Computed values

We ran LAK on tetragonal Sc₄YN₅ (space group I4/m, no. 87) (remark: doubtful: it includes the strain energy of another functional's geometry) and found that its formation energy is -2.02 eV atom⁻¹.

We ran DFT-PBEsol on tetragonal MnRh₅Cu₂ (space group I4/mmm, no. 139) (+0.8% (100) biaxial strain) and found that its net spin moment is 0.23 μB per atom.

When RuCo6Ni (space group P4/mmm) is calculated with DFT-PBEsol, the minimum optical phonon frequency ω_min at the Γ point (imaginary modes negative) is 156.6 cm^-1.

We ran LAK on CaSb (space group P63/mmc) (+4.5% biaxial strain in the (0001) plane) and found that its calculated E_g is 0.00 eV.